Simulation summary

Crystal  Space group  Theory  K$_0$ [GPa]
GdAuAs$_2$  Pnma  r2SCAN  78
Sr$_3$CaPtO$_6$  R$\bar{3}$c  r2SCAN  113
Ba2MnZrS5  Cmc21  r²SCAN+rVV10  50
Ca2FeNbO6  P21/c  r²SCAN+U  175
Pd$_7$Te  Fm$\bar{3}$m  r2SCAN  168
CdSn$_2$F$_6$·6H$_2$O  P$\bar{1}$  r²SCAN+rVV10  16
ZnV$_2$S$_4$  Ima2  r2SCAN  94
Ca$_3$Pd$_7$Al$_2$  R$\bar{3}$m  r2SCAN  103
Ca$_3$Mn$_2$N$_4$  C2/m  r2SCAN  96
Hf$_5$Si$_4$  P4$_1$2$_1$2  r2SCAN  153
Ba2YAg5S6  C2/m  r2SCAN  58
MoRh$_2$Pd  Pmmn  r2SCAN  272
BiCu$_3$O$_4$  Pm$\bar{3}$n  r2SCAN  171
CrMn$_3$Ga$_2$C$_2$  P3m1  r2SCAN  141
C$_8$H$_8$B$_2$F$_4$  P2$_1$/c  r²SCAN+rVV10  13
C$_{11}$H$_{13}$N$_3$O$_9$Zn  P$\bar{1}$  r²SCAN+rVV10  22
CuScTiS$_4$  Imma  r2SCAN  89
Sc$_2$PtAl$_3$  R$\bar{3}$m  r2SCAN  121
K$_2$UTcO$_6$  Fm$\bar{3}$m  r2SCAN  165
C$_{26}$H$_{40}$P$_2$  P$\bar{1}$  r²SCAN+rVV10  11
IrTe2S6  C2/m  r²SCAN+rVV10  34
γ-palladium(II) chloride  P2$_1$/c  r²SCAN+rVV10  28
C$_6$H$_6$NO$_6$P  P2$_1$  r²SCAN+rVV10  17
Y2SnSe4  C2/m  r²SCAN+rVV10  46